Computed values

polar o-phase (Pca21) Hf₀.₅Zr₀.₅O₂ (111) film with 2 layers of metal ions and vacuum on both sides, c-axis polarization, alternating hafnium and zirconium planes, uptake of 1 OH⁻ per 45 Å² on the positive face and as many H⁺ on the negative face / r2SCAN+rVV10 (remark: not checked against measurements) / mean bond length of OH bound to 2 cations (at the polarization's negative face): 2.20 Å / mean Bader charge of OH bound to 2 cations (at the polarization's negative face): -0.71 e
slab model of the antipolar orthorhombic Pbca ZrO₂ (100) surface (free-standing, 6 cation layers), reference cell for hkl: 10.1 × 5.3 × 5.1 Å, adsorbate loading per face: 1 HF per 27 Å² / r2SCAN+rVV10 (remark: not checked against measurements) / mean bond length of OH bound to 2 cations (at the surface): 2.12 Å / mean Bader charge of OH bound to 2 cations (at the surface): -0.65 e
polar o-phase (Pca21) HfO₂ (101) film with 8 layers of metal ions and vacuum on both sides, polar axis along c, uptake of 3 HCl per face per 36 Å² cell, face polarity as cut / r2SCAN+rVV10 (remark: not checked against measurements; the film left that phase as it relaxed, and what it became depends on the search) / mean bond length of OH bound to 2 cations (at the polarization's positive face): 2.16 Å / mean Bader charge of OH bound to 2 cations (at the polarization's positive face): -0.70 e / mean bond length of H2O bound to 1 cation (at the polarization's positive face): 2.22 Å / mean Bader charge of H2O bound to 1 cation (at the polarization's positive face): 0.01 e